Simulation summary

crystal; symmetry; case; theory; E_f [eV]
Sc₅Rh₂Au; Fmmm; neutral scandium-on-rhodium antisite defect, 32-atom cell, chemical potentials of the pure elements; GGA-PBEsol; 3.32